DFT results

* C54 titanium disilicide, under biaxial strain of -1.2% in the (001) plane: MACE-MPA-0 (machine-learned potential) lowest zone-centre optic mode frequency (negative when imaginary) 183.7 cm⁻¹
* AlMg₄Sn (P4/mmm, No. 123): r2SCAN E_form -0.05 eV per atom
* Ag₃Au₂ (R3̄m, No. 166): LDA density of electronic states g(E) within roughly 0.2 eV on either side of the Fermi level 0.261 states/eV per atom
* AlBGa₂N₃P (Pm, No. 6): HSE06 (remark: without LO-TO splitting) top zone-centre optical mode 872 cm⁻¹